Crystal  Space group  System  Theory  Strain energy [meV/atom]  Average in-plane stress (tensile positive) [GPa]
rhombohedral GaIn3O6  R3  +1.6% biaxial strain in the (10-10) plane  CHGNet 0.3.0 (machine-learned potential)  3.652  2.981